DFT (r2SCAN) predicts that niobium monophosphide (NbP) (F4̄3m) (remark: doubtful: it includes the strain energy of another functional's geometry) has an energy relative to the I41md structure of 909.1 meV/atom.